| Crystal | Symmetry | System | Theory | ML-potential V_N hopping barrier E_mig for the easiest percolating pathway [eV] |
|---|---|---|---|---|
| Ti7TaN8 (titanium tantalum nitride) | Fm-3m | ion: N, by: vacancy, directions: 1 | a learned potential (on structures that it relaxed and DFT didn't) | 3.58 |